{"compound": "ordered Y2AgIn0.5Ga0.5", "space_group": "R-3m, #166", "system": "(11-20)-oriented surface, 12.8 Å film", "method": "HSE06", "calculated E_gap [eV]": 0.00}